First-principles data

Task: estimate the r²SCAN+rVV10 result for orthorhombic Cs<sub>2</sub>Cu<sub>2</sub>HfTe<sub>4</sub> in #21.
Answer: magnitude of e²qQ/h at the Hf site 480 MHz, highest-frequency Hf NQR line 103 MHz, principal component of the electric field gradient at the tellurium site 16.4 ×10²¹ V/m² and electric field gradient asymmetry η at the tellurium nucleus 0.75

Task: estimate the r²SCAN+rVV10 result for monoclinic RhCuSb<sub>6</sub> in #12.
Answer: intraband plasma frequency 3.11 eV, RMS Fermi velocity 4.91 ×10⁵ m/s, λ × ρ<sub>0</sub> 26.9 ×10⁻¹⁶ Ω m², ħω_p,min 2.80 eV, maximum plasma frequency 3.33 eV and resistivity–mean free path product along the best axis 23.4 ×10⁻¹⁶ Ω m²

Q: What does r2SCAN give for LaIn2Pb in P4/mmm?
A: The ε<sub>2</sub> at 3 eV excluding the intraband (Drude) term is 10 and the ε<sub>2</sub> at 5 eV excluding the intraband (Drude) term is 7.1.

Task: estimate the r²SCAN+rVV10 result for monoclinic C<sub>2</sub>HO<sub>2</sub>Br<sub>3</sub> in #15.
Answer: E<sub>hull</sub> 170 meV/atom, cohesive energy of the solid 3.92 eV/atom and mass per unit volume 3.28 g/cm³

Q: What does r2SCAN give for tetragonal Sc<sub>2</sub>PdGa in #123?
A: The ρ × λ (worst axis) is 18.5 ×10⁻¹⁶ Ω m².

Q: What does r2SCAN give for tetragonal La<sub>2</sub>Ni<sub>4</sub>Sn<sub>3</sub>Ge in #115?
A: The magnitude of e²qQ/h at the Ge site is 40.1 MHz and the highest-frequency Ge NQR line is 6.68 MHz.

Q: What does r2SCAN give for orthorhombic Ba<sub>3</sub>Al<sub>2</sub>Si<sub>3</sub> in #63?
A: The density of states at the Fermi level is 0.20 per eV per atom.

Task: estimate the r2SCAN result for cubic Hf<sub>3</sub>NbN in #221.
Answer: average partial charge on hafnium by Bader partitioning 1.03 e, average partial charge on niobium by Bader partitioning -1.02 e and average partial charge on nitrogen by Bader partitioning -2.06 e